DFT results

Crystal	Space group	Functional	Density of states within about 0.2 eV of the Fermi level [states/eV per atom]
tetragonal Mo2IrNiGe2	P-4m2	HSEsol	0.594